Simulation summary

Calculations on alpha-Fe (relaxed from bcc) with DFT-PBEsol yield a bulk modulus B0 of 229 GPa. In the lab, it shows a bulk modulus of 169.8 GPa (293 K, soft).
Calculations on TiNb₂MoN₄ in #10 with PW91 yield a theoretical band gap of 0.00 eV.
With DFT-PBEsol, we obtain for GaBNSb in R3m (at 12 GPa) a volume change of -8.693 %.
Calculations on ReAu₂Cl₆ in #148 with rVV10 (remark: not the ground state; doubtful: the gap is so narrow that the bands may be inverted) yield a mh* (harmonic average over directions) of 1.674 m₀.
Calculations on Zn₂AsI in #160 with PBE+D3(BJ) yield a ΔEf of -0.31 eV/atom.
Calculations on CdPbSSe in R3m with rev-vdW-DF2 yield a V/N of 25.4 Å³ per atom.
With DFT (LDA), we obtain for Ga₄TeSeS₂ in #6 a frequency of the lowest Γ-point optical mode (negative values denote imaginary frequencies) of 47.46 cm⁻¹.
Calculations on Ta₂Sn in #194 (at the lattice parameters of Ta₂Ga) with DFT-PBE yield an average DOS within approximately ±0.2 eV of the Fermi level of 0.751 states/eV per atom.
Calculations on Ge₃N₄ in #220 with DFT-PBEsol yield a V/N of 11.4 Å³ per atom.
Calculations on Zr2TaCo2Si3 in Cmc21 (+1.6% biaxial strain in the (001) plane) with DFT-PBEsol yield a V/N of 14.9 Å³ per atom.
With PET-OMat-S (machine-learned potential), we obtain for In₆GaNAs₆ in #160 (remark: without LO-TO splitting) a highest phonon wavenumber at q = 0 (without LO–TO splitting) of 480 cm⁻¹.
Calculations on Pb₂SbBr in #156 with GLLB-SC yield a mh* (harmonic average over directions) of 0.907 m₀.
Calculations on GaSc₃O₆ in #146 ((0001)-plane biaxial strain: +2%) with DFT (r2SCAN) yield an electron band mass of 2.04 m₀.
With DFT-PBE, we obtain for Y₂MnNiO₆ in #187 (remark: doubtful) an average DOS within approximately ±0.2 eV of the Fermi level of 0.223 states/eV per atom and a spin polarisation near the Fermi level of 26.34 %.
Calculations on InBN₂ in #187 (at the lattice parameters of GaBN₂) with rev-vdW-DF2 yield an average DOS within approximately ±0.2 eV of the Fermi level of 0.201 states/eV per atom and an average Fermi velocity of 3.837 10⁵ m/s.
Calculations on HfNbAlC in #164 with TPSS (remark: doubtful: it includes the strain energy of another functional's geometry) yield a ΔEf of -0.66 eV/atom.